Calculated properties

Crystal & Symmetry & Case & Functional & Remark & Substitutional energy [eV] \\
\hline
triclinic Cu₂HfS₂Se & P1̄ & arsenic at the selenium position, 1/4 substitution & r2SCAN+SOC & doubtful: it includes the strain energy of another functional's geometry & 1.26 \\